DFT results

Cs4V2Se7 (C2/m) | r2SCAN+rVV10 | Bader partial charge averaged over Cs sites 0.81 e | Bader partial charge averaged over V sites 1.44 e | Bader partial charge averaged over Se sites -0.88 e
HfCrN (P4/nmm) | DFT-r2SCAN | interband ε2 at 0.5 eV 35 | interband ε2 at 0.75 eV 23 | interband ε2 at 1 eV 25 | interband ε2 at 1.25 eV 23 | interband ε2 at 1.5 eV 15 | interband ε2 at 2 eV 18
MgSiS3 (P21/m) | r2SCAN+rVV10 | EFG tensor eigenvalue Vzz for Mg 1.90 ×10²¹ V/m² | quadrupole asymmetry parameter for magnesium 0.19 | size of the Mg NMR quadrupolar coupling CQ 9.13 MHz | highest-frequency Mg NQR line 2.72 MHz | EFG tensor eigenvalue Vzz for Si -3.16 ×10²¹ V/m² | quadrupole asymmetry parameter for silicon 0.12
C10H16N4Se3 (P21) | DFT-HSE06 | theoretical minimum direct energy gap 3.23 eV | bandgap calculated with spin–orbit coupling (SOC) 3.05 eV